Calculated properties

Task: estimate the r²SCAN result for the (01-18) ordered Ga0.5Al0.5F3 surface in R32.
Answer: γ_surf 1.04 J/m²

Q: What does r²SCAN give for the (21-31) Gd3LuGe4O14 surface in R-3m (remark: may be polar)?
A: The γ_surf is 1.47 J/m².

Q: What does r2SCAN+rVV10 give for the (-112) Ag2NOF7 surface in P1?
A: The γ_surf is 0.25 J/m².

Task: estimate the r²SCAN result for the (10-11) surface of Y2MoRu3 in R-3m.
Answer: γ_surf 1.85 J/m²

Q: What does r²SCAN give for the (010) Ni2Pt surface in Immm?
A: The γ_surf is 2.16 J/m².

Q: What does r²SCAN give for the (151) surface of Li10Au3Zn4GaAl2As10 in C222 (remark: may be polar)?
A: The γ_surf is 0.52 J/m².

Q: What does r²SCAN give for the (01-15) surface of ZnSi2Se in R3m (remark: may be polar)?
A: The γ_surf is 0.98 J/m².

Task: estimate the r²SCAN result for the (110) surface plane of B2O3 (diboron trioxide) in Ia-3.
Answer: γ_surf 0.07 J/m²
Experiment gives B2O3 (phase not stated) a mean surface energy of 0.096 J/m² (solid).